| Crystal | Symmetry | Method | Remark | Maximum zone-center phonon frequency (no LO-TO splitting) [cm^-1] |
|---|---|---|---|---|
| triclinic VBaF6 | P-1 | r²SCAN+U | without LO-TO splitting | 617 |
| tetragonal barium thioaluminate (BaAl2S4) | I422 | r²SCAN+rVV10 | without LO-TO splitting | 518 |